GGA-PBEsol predicts that ordered CuBTe1.5S0.5 [C2] (remark: without LO-TO splitting) has a top optical phonon of 596 cm⁻¹.
N12 predicts that LuNi3Cu2 [P6/mmm] has a volume of 13.4 Å³ per atom.
GGA-PBEsol gives Na2Ba2BiSb [P-4m2] a lowest optical phonon at the zone centre (negative if imaginary) of 26.76 cm⁻¹.
MACE-MPA-0 (machine-learned potential) predicts that CoPdNi4 [F-43m] has a longitudinal speed of sound in a polycrystal of 5.671 km/s, a transverse speed of sound in a polycrystal of 2.786 km/s and an elastic Debye temperature of 404.7 K.
MACE-MPA-0 (machine-learned potential) gives C [Fd-3m] (+1.2% uniaxial strain along [111]) an energy relative to the unstrained cell of 2.584 meV/atom and a uniaxial stress, positive in tension of 11.90 GPa.
M11 gives AlPS4 [I-4] (-1% biaxial strain in the (001) plane) a computed smallest direct gap of 8.621 eV.
GGA-PBEsol gives SrCuZn2In [Imm2] a density of states within about 0.2 eV of the Fermi level of 0.538 states/eV per atom, a shear modulus (Hill average) of 21.55 GPa, a Young's modulus (Hill average) of 57.70 GPa, a Drude plasma energy (mean over directions) of 6.180 eV, a resistivity times mean free path, ρλ (mean over directions) of 10.30 10⁻¹⁶ Ω m² and a Poisson's ratio (Hill average) of 0.339.
mBEEF predicts that ordered BeMg0.5Cd0.5Se2 [I-4] has a hole mass (harmonic mean over directions) of 0.435 m_e.
BEEF-vdW predicts that ordered Sn0.4Ge0.6 [R3m] has an energy of formation of 0.04 eV per atom.
LDA gives alpha-Ti (+1.5% shear strain between [11-20] and [1-100]) a density of states within about 0.2 eV of the Fermi level of 1.139 states/eV per atom, a mean Fermi velocity of 2.690 10⁵ m/s, an energy relative to the unstrained cell of 0.502 meV/atom and a shear stress of 0.469 GPa.
GGA-PBEsol predicts that InB3P2Sb2 [C2] has a volume of 17.4 Å³ per atom.
r2SCAN+D3(BJ) predicts that Sn2HfSiS2Se6 [Cm] has an energy of mixing from SnHfSSe3 and SnSiSSe3 in the P3m1 structure of 37.28 meV/atom.
optB88-vdW predicts that NbWV2Ge2 [P4mm] has a computed band gap of 0.00 eV.
WC predicts that ordered Ba0.5Sr0.5Mo0.5W0.5O4 [I-4m2] has an energy of formation of -2.65 eV per atom.
GGA-PBEsol predicts that BaAg2SiSe4 [I-42m] has a volume of 25.2 Å³ per atom.
r²SCAN gives ZrTa5C6 [P-3m1] a density of states within about 0.4 eV of the Fermi level of 0.285 states/eV per atom.
r²SCAN predicts that rhombohedral perovskite KNbO3 (+0.75% uniaxial strain along [1-100]) (remark: doubtful: the cells may differ in a second way, such as a distortion that only some of them made, so their differences needn't come from the stated change) has a lattice constant c of 6.957 Å, a density of 4.589 g/cm³, a mean distance to the nearest neighbour of 2.063 Å, a shortest distance from Nb to its first shell of neighbours of 1.881 Å, a longest distance from Nb to its first shell of neighbours of 2.170 Å and a mean transverse strain of -0.292 %. As measured, unstrained KNbO3 (distorted perovskite, Amm2) has a density of 4.62 g/cm³.
optB88-vdW predicts that ScAuTe3 [Cmc2_1] (remark: doubtful: it includes the strain energy of another functional's geometry) has an energy of formation of -0.47 eV per atom.
optB88-vdW gives Au4SiP [R-3m] a computed band gap of 0.00 eV.
LDA gives ordered Mg0.2Zn0.8Te0.6Se0.4 [P1] a hole mass (harmonic mean over directions) of 0.233 m_e.
HSE predicts that KB3S5 [P1] (+2.4% uniaxial strain along [010]) has a lattice constant a of 5.482 Å, a lattice constant b of 6.203 Å, a density of 1.968 g/cm³, a mean distance to the nearest neighbour of 1.984 Å, a shortest distance from B to its first shell of neighbours of 1.766 Å and a longest distance from B to its first shell of neighbours of 1.973 Å.
HSE06+D3(BJ) predicts that CdBiSbF8 [Cm] has a mean electron mass of 1.07 electron masses.
PET-OMat-S (machine-learned potential) gives Ca2La2Ir [P4/mmm] a bulk modulus of 40 GPa.
GGA-PBEsol predicts that BaRuIrGe2 [F222] has a lattice constant a of 6.030 Å, a lattice constant b of 6.033 Å, a lattice constant c of 11.07 Å, a density of 9.494 g/cm³, a mean distance to the nearest neighbour of 2.632 Å and a mean distance from Ba to its 22 nearest neighbours of 3.645 Å.